Sc$_{4}$GeO$_{8}$ [#12] | SevenNet-l3i5+D3(BJ) (machine-learned potential) (remark: without LO-TO splitting) | highest zone-center phonon 687 cm-1
MnCoNi$_{2}$ [#47], uniaxially strained by +1% along [100] | DFT (PBEsol) | longest distance from Co to its first shell of neighbours 2.486 Å | mean transverse strain -0.236 %
Ge$_{3}$Si$_{2}$ [#160] | DFT (PBE) | computed smallest direct gap 0.755 eV
SnSi$_{3}$CGe$_{3}$ [#8], -2.25% isotropic strain within the (001) plane | HSE06@PBE | computed band gap 0.64 eV